First-principles data

Calculations on Ni₅MgB₂ (space group Immm) with r2SCAN yield an electron occupation of the 3d subshell per nickel atom of 8.8, a barycentre of the filled part of the Ni 3d band referenced to the Fermi energy of -2.22 eV, an electron occupation of the 2p subshell per boron atom of 2.8 and a barycentre of the filled part of the B 2p band referenced to the Fermi energy of -4.49 eV.
With r²SCAN+U, we obtain for quadruple perovskite Ru₄Cu₃NaO₁₂ an electron occupation of the 3d subshell per copper atom of 9.2, a barycentre of the filled part of the Cu 3d band referenced to the Fermi energy of -4.59 eV, an electron occupation of the 4d subshell per ruthenium atom of 5.9, a barycentre of the filled part of the Ru 4d band referenced to the Fermi energy of -4.08 eV, an electron occupation of the 2p subshell per oxygen atom of 4.9 and a barycentre of the filled part of the O 2p band referenced to the Fermi energy of -4.83 eV.